Simulation summary

According to HSE06, LuMo₅ in P4/mmm (uniaxial strain ε = -0.5% along [100]) has a lowest optical phonon frequency at Γ (imaginary shown as negative) of 62.25 cm⁻¹.
According to evGW@r2SCAN, CaN2Cl2 in C2/m (+2.4% biaxial strain in the (001) plane) has a calculated Eg (direct) of 10.94 eV.
At the MACE-MPA-0 (machine-learned potential) level, MgBeZn2Te4 in R3m (-0.8% biaxial strain in the (10-10) plane) shows a lowest optical phonon frequency at Γ (imaginary shown as negative) of 33.05 cm⁻¹.
At the PBEsol level, BaAuInGe2 in I4mm shows a resistivity–mean free path product in the basal plane of 13.88 10⁻¹⁶ Ω m², a ρ0λ along c of 25.35 10⁻¹⁶ Ω m², a polycrystalline Poisson's ratio ν (Hill average) of 0.312, a longitudinal sound speed in the polycrystalline material of 3.544 km s⁻¹, a polycrystalline transverse sound velocity of 1.851 km s⁻¹ and a θD from the mean sound velocity of 214.0 K.
According to B1WC, defect chalcopyrite ZnGa2S4 in I-4 has a calculated Eg (direct) of 3.436 eV.
According to AM05, CdZnSSe in Pm (remark: doubtful: it includes the strain energy of another functional's geometry) has a formation energy of -0.61 eV/atom.
At the EAM (force field) level, Ti₄Co₇Ni in P2/m (remark: doubtful: the cell and its end members may not have kept one structure) shows an E_mix (ref. TiCo₂ and TiNi₂, both Fd3̄m) of 0.092 meV per atom.
At the PBEsol level, RbZnP in P6̄m2 (in the KZnP lattice) shows a calculated Eg (direct) of 1.159 eV.
At the LDA level, ScNbO4 in I41/a (remark: doubtful: it includes the strain energy of another functional's geometry) shows a formation energy of -3.44 eV/atom.
According to optB88-vdW, TiVMoRu in F4̄3m has a DOS near EF (about ±0.2 eV) of 0.778 states/eV per atom and an avg. Fermi velocity vF of 4.098 10⁵ m/s.
According to HSE06, Bi2S3 in R-3c (+1.6% uniaxial strain along [0001], other dimensions held) has a mean nearest-neighbour (NN) spacing of 2.741 Å, a minimum first-shell distance around Bi of 2.741 Å and a maximum distance from Bi to its first-shell neighbors of 2.921 Å.
According to PET-OMat-S (machine-learned potential), Na2LiInBr2Cl4 in P1 (+0.8% uniaxial strain along [100]) has a mean atomic volume of 27.9 Å3/atom.
At the optB86b-vdW level, chalcopyrite silver gallium diselenide (uniaxial strain ε = +1.6% along [110]) shows a strain energy per atom of 0.932 meV per atom and a uniaxial stress (tension positive) of 0.756 GPa.
At the SevenNet-0 (machine-learned potential) level, Ti₂CSb in P6₃/mmc (remark: without LO-TO splitting) shows a highest phonon wavenumber at q = 0 (without LO–TO splitting) of 459 cm⁻¹.
At the HISS level, LaCu₂Ga₃ in P6/mmm (+0.8% (101̄0) biaxial strain) shows a DOS near EF (about ±0.2 eV) of 0.224 states/eV per atom, a strain energy per atom of 1.125 meV per atom and a half-trace of the in-plane stress tensor (compression negative) of 1.399 GPa.
At the PET-OMat-S (machine-learned potential) level, In₂Ga₄P₃Bi₃ in P3m1 shows a bulk modulus K of 43 GPa.